Calculated properties

Calculations on intact adsorbed HBr on pristine GaN (10-10) facet (coverage 1.01 × 10¹⁴ cm⁻²) with r2SCAN on r2SCAN+rVV10 geometries (remark: at best metastable, as a reacted form is lower) yield a vacuum-level shift upon adsorption (vs. the adsorbate-free surface) of -0.59 eV.